Computed values

compound	space group	method	result
Pd₄IrY₅	P4/mmm	DFT (r2SCAN)	unscreened intraband plasma energy 5.71 eV; smallest eigenvalue of the unscreened plasma frequency tensor 5.21 eV; lowest volume plasmon energy Ep 11.18 eV; quasi-static Q_LSPR (−ε1/ε2) at 633 nm 0.63; fraction of incident sunlight absorbed by an opaque specimen 39 %; T_lum (film thickness 10 nm) 46 %
AlMg₂	Cmcm	DFT (r2SCAN)	unscreened intraband plasma energy 7.75 eV; smallest eigenvalue of the unscreened plasma frequency tensor 7.45 eV; lowest volume plasmon energy Ep 12.55 eV; quasi-static Q_LSPR (−ε1/ε2) at 633 nm 2.0; fraction of incident sunlight absorbed by an opaque specimen 13 %; T_lum (film thickness 10 nm) 16 %
Cu₂MgYSi₂	P3̄m1	DFT (r2SCAN)	unscreened intraband plasma energy 4.94 eV; smallest eigenvalue of the unscreened plasma frequency tensor 4.74 eV; lowest volume plasmon energy Ep 15.07 eV; fraction of incident sunlight absorbed by an opaque specimen 48 %; T_lum (film thickness 10 nm) 31 %; hyperbolic spectral bandwidth Δ(ħω) 0.00 eV
Sn₃InMg₄Ba₂	P4̄m2	DFT (r2SCAN)	unscreened intraband plasma energy 3.63 eV; smallest eigenvalue of the unscreened plasma frequency tensor 0.83 eV; lowest volume plasmon energy Ep 11.26 eV; fraction of incident sunlight absorbed by an opaque specimen 49 %; T_lum (film thickness 10 nm) 23 %; hyperbolic spectral bandwidth Δ(ħω) 0.55 eV